Simulation summary

## half-Heusler ScNiSb
r2SCAN meta-GGA results
isochoric specific heat at 298 K: 0.309 J/(g K)

## CaGeO3 wollastonite
r2SCAN meta-GGA results
isochoric specific heat at 298 K: 0.584 J/(g K)

## Rb3MnCl5 (I4/mcm)
r2SCAN+U+rVV10 results
isochoric specific heat at 298 K: 0.442 J/(g K)

## GaSnAsO6 (P-31c)
r2SCAN meta-GGA results
isochoric specific heat at 298 K: 0.438 J/(g K)